Within PET-OMat-S (machine-learned potential), BaY2Ag3 [P4/mmm] (remark: without LO-TO splitting) is found to have a top zone-centre optical mode of 133 1/cm.
Within r2SCAN, Ca2Pd3Au [R-3m] (remark: without LO-TO splitting) is found to have a top zone-centre optical mode of 235 1/cm.